Calculated properties

r²SCAN predicts that elpasolite EuKCs2F6 has a saturation magnetisation μ_0M_s of 0.32 T.
r²SCAN gives Zn4TeSe2S [I-42m] a rigidity modulus of 30.0 GPa, an E-modulus of 77.8 GPa, a Poisson coefficient of 0.30, a calculated density of 5.17 g/cm3, a bulk modulus of 63.4 GPa and an elastic anisotropy index Aᵁ of 0.80.
r²SCAN gives SrHf4P6O24 [R-3, rhombohedral] a hole effective mass in the ab plane of 24 m_e and a c-axis hole effective mass of 17 m_e.
r²SCAN predicts that KNpB12 [Fm-3m] has a number of 3p electrons per potassium atom in filled states of 6.0, a centre of gravity of the occupied K 3p states with respect to the Fermi energy of -13.22 eV, a number of 6d electrons per neptunium atom in filled states of 1.5, a centre of gravity of the occupied Np 6d states with respect to the Fermi energy of -4.67 eV, a number of 5f electrons per neptunium atom in filled states of 4.2 and a centre of gravity of the occupied Np 5f states with respect to the Fermi energy of -0.69 eV.